Simulation summary

At the PBEsol level, Bi substituting for Pt in tetragonal Sr2TiPtO6 in I4/m, No. 87 (substitution level 1/4) shows a ΔE_sub of 0.00 eV.

At the PBEsol level, the (1 1 0) surface of monoclinic Sr2Pd2Zn3 in C2/m, No. 12 (film 11.4 angstroms in thickness) shows a surface energy per unit area of 1.07 J/m^2.

At the r²SCAN level, Au substituting for Fe in triclinic Cs4FeO3 in P-1, No. 2 (substitution level 1/4) (remark: doubtful) shows a calculated largest spacing between adjacent energy levels near the Fermi level of 0.589 eV.

According to LDA, rhombohedral Sb12P2Se14Te7 in R3, No. 146 (dopants far apart) (remark: doubtful: it includes the strain energy of another functional's geometry) has a pair binding energy (negative = bound) of -0.022 eV.

At the HISS level, a sheet of Hf3ZrS2Se6 in Pm (1 layer) shows a calculated electronic band gap of 1.67 eV.

At the r²SCAN level, a neutral Al vacancy (3-fold site) in PtAl3 in Cmcm (32-atom cell) (remark: doubtful: a label or description may not fit the structure that was computed) shows an average outward breathing displacement of the defect's nearest neighbours of 0.112 angstrom.

According to r2SCAN+D3(BJ), a neutral interstitial H atom in beta-Na2ThF6 (periodic cell with 27 atoms) has a calculated largest spacing between adjacent energy levels near the Fermi level of 7.422 eV and a calculated energy separation between the highest filled and lowest empty states of 0.055 eV.

According to LDA, Cr substituting for Mo (site 2 of 2) in rhombohedral TiMoC in R3m, No. 160 (substitution level 1/8) (remark: doubtful: it includes the strain energy of another functional's geometry) has a ΔE_sub of 0.38 eV.

According to r²SCAN, hexagonal Sc3ZnO in P63/m, No. 176 has a lattice parameter a of 6.133 angstrom and a lattice parameter c of 5.134 angstrom.

According to HISS, the (0 0 1) surface of γ-manganese(IV) oxide in C2/m, No. 12 (film 10.5 angstroms in thickness) (remark: not the ground state) has an ionization energy of 9.25 eV.

At the HSE06 level, a neutral Pt vacancy (14-fold site) in Sc4Pt3Ag in R-3m (32-atom cell, from the pure elements) (remark: doubtful: it includes the strain energy of another functional's geometry) shows a defect formation energy of 2.89 eV.

According to PBEsol, the (1 1 0) surface of fluorite protactinium(IV) oxide (film 9.5 angstroms in thickness) has a surface energy per unit area of 1.49 J/m^2.

According to v2-sregTM, the (001) surface of CoSe2 in Fd-3m (4.8 Å film) has a WF of 5.03 eV.

According to PBEsol, tetragonal La9Ga4 in I4/m, No. 87 (remark: without LO-TO splitting) has a maximum zone-center phonon frequency (no LO-TO splitting) of 147 cm⁻¹.

According to HSE12s, monoclinic Ba2OsHO6 in Cm, No. 8 (remark: not the ground state) has a calculated energy separation between the highest filled and lowest empty states of 1.673 eV and a maximum site-projected spin moment of 0.467 μ_B.

According to HSE06, the neutral W vacancy (site 1 of 4) in trigonal ordered WS0.5Se1.5 in P3m1, No. 156 (periodic cell with 48 atoms) (remark: doubtful: a hybrid seldom loses a moment, so this one has probably kept a false state from its start) has a calculated energy separation between the highest filled and lowest empty states of 0.000 eV, a net spin magnetic moment per cell of 0.000 μ_B and a maximum site-projected spin moment of 0.186 μ_B.

At the r²SCAN level, the (11-20) surface of CaZnPH in R-3m (8.0 Å film) shows an ionization energy of 4.21 eV.

According to PBEsol, a neutral Bi antisite on the Sc site (site 2 of 3) in orthorhombic Sc5BiTe4 in Immm, No. 71 (30-atom supercell, referenced to the pure elements) has a defect formation energy of 2.65 eV.

At the LDA level, tetragonal Zn2InAl2 in I4/mmm, No. 139 shows a density of states within about 0.2 eV of the Fermi energy of 0.275 states/eV per atom.

At the PBEsol level, tetragonal La8Ge5Bi in I-4, No. 82 shows a density of states within about 0.4 eV of the Fermi energy of 0.646 states/eV per atom.

According to PBEsol, In substituting for Zn in rhombohedral Ca3ZnO in R-3m, No. 166 (substitution level 1/7) has a density of states within about 0.4 eV of the Fermi energy of 0.610 states/eV per atom.

At the r2SCAN+rVV10 level, the neutral Sn vacancy in tetragonal Tl2MnSnTe4 in I-42m, No. 121 (32-atom supercell, referenced to the pure elements) (remark: not the ground state) shows a defect formation energy of 3.02 eV.

At the PET-MAD-S 1.6 (machine-learned potential) level, the (0 0 1) surface of monoclinic Ca2W2N5 in C2/m, No. 12 (film 17.1 angstroms in thickness) shows a surface energy per unit area of 0.62 J/m^2.

At the PET-MAD-S 1.6 (machine-learned potential) level, monoclinic Tl6SePo2 in C2/m, No. 12 shows a volume per atom of 39.2 Å³/atom.

According to r²SCAN, Lu substituting for Sn in L12 Pt3Sn in Pm-3m, No. 221 (substitution level 1/8) has a lattice parameter a of 4.028 angstrom, an average bond length at the dopant site (12 nearest neighbors) of 2.854 angstrom and a relative change in mean atomic volume of 0.241 %.

At the r²SCAN level, a neutral Hf-on-Cu antisite (site 4 of 4) in HfCu8In3 in P3m1 (36-atom cell, from the pure elements) shows a defect formation energy of 1.27 eV.

At the PET-MAD-S 1.6 (machine-learned potential) level, the (11-20) surface of hexagonal BaCdOPo in P63mc, No. 186 (film 4.5 angstroms in thickness) shows a surface energy per unit area of 0.36 J/m^2.

According to r²SCAN, a neutral Cr-on-Fe antisite in Mo2Cr3Fe in R-3m (24-atom cell, from the pure elements) (remark: doubtful: it includes the strain energy of another functional's geometry) has a defect formation energy of 0.06 eV.

At the PET-OMat-S (machine-learned potential) level, rhombohedral La8Ge3Se5 in R-3m, No. 166 shows a c44 of 47.01 GPa, a ν_VRH of 0.269, a longitudinal wave velocity of the polycrystalline aggregate of 4.150 km/s, a transverse wave speed cT in a polycrystalline solid of 2.334 km/s and a θD from the mean sound velocity of 249.8 K.

According to PBEsol, a neutral Sb vacancy (next to 10 Zr) in Zr10MnSb5 in C2 (32-atom cell, from the pure elements) has a defect formation energy of 4.21 eV.

At the HSE06 level, Rb substituting for Ba (site 2 of 2) in trigonal Ba3Zr2TiO9 in P-3m1, No. 164 (substitution level 1/9) (remark: doubtful) shows a net spin magnetic moment per cell of 0.985 μ_B.

According to r²SCAN, a (0001) surface slab of NbNi3 (≈13 Å thick, Nb → Ta substitution at the outermost Nb sites) has a density of states within about 0.2 eV of the Fermi energy of 0.454 states/eV per atom.